rutile GeO2, N on the O site (N_O), μ_tot(q = +5) = 0 μB, μ_tot(q = +4) = 1 μB, q = +5 in a metastable atomic configuration
functional: hybrid DFT (HSE06)
remark: it has rearranged away from the named sites; the same atoms are lower as another defect; an unsure charge correction
transition level ε(4+/5+) measured from the VBM: 0.02 eV
transition level ε(4+/5+) measured down from the CBM: 3.75 eV

alpha-TeO2 (P41212, tetragonal), K on the Te site (K_Te)
functional: DD-RSH-CAM
remark: the host's gap may be too wide
transition level ε(-/+) measured from the VBM: 1.61 eV
transition level ε(-/+) measured down from the CBM: 3.36 eV
transition level ε(3-/-) measured from the VBM: 1.95 eV
transition level ε(3-/-) measured down from the CBM: 3.02 eV